First-principles data

Bi3SbTe6, neutral Te vacancy (V_Te) (site 5 of 6) in a sheet, 20 atoms per supercell | HSE03 (remark: doubtful) | CBM depth below vacuum: 4.24 eV